AlTiN2(001) surface in P4/mmm, tetragonal
functional: r2SCAN meta-GGA
surface energy γ: 1.4 J/m²

popovite (Cu5O2(AsO4)2)
functional: r2SCAN meta-GGA
ΔH_f: -1.0 eV atom⁻¹

Ge4As2Te7 in R-3m, rhombohedral
functional: r2SCAN+rVV10
mass density: 6.27 g/cm^3
energy above the convex hull of competing phases: 37 meV per atom
E_coh per atom: 3.06 eV atom⁻¹
measured: density = 6.3 g/cm³ (trigonal, X-ray density)

CuGa3P2Se2 in P-4m2, tetragonal
functional: a learned potential, quasi-harmonic to first order, on a structure that the potential relaxed and DFT didn't
thermal expansion coefficient along the c axis at 300 K from a machine-learned potential: 8.9 10⁻⁶/K

Li5Hf3Se8 in P4332, (100) surface
functional: r2SCAN+rVV10
surface energy γ: 0.6 J/m²

Sc4GaTe3 in P2/c, monoclinic
functional: r2SCAN meta-GGA
atomic volume: 25 Å³ per atom

half-Heusler LaPdBi
functional: the relaxation of a second structure type (r2SCAN+rVV10)
E_g(PbFCl-type) − E_g(original phase) at the DFT level: -0.35 eV
volume difference of the PbFCl-type polymorph relative to the original structure: -1.5 %

Ni4AlGe3 in R3, rhombohedral
functional: r2SCAN meta-GGA
shear modulus G: 47 GPa
Young modulus: 127 GPa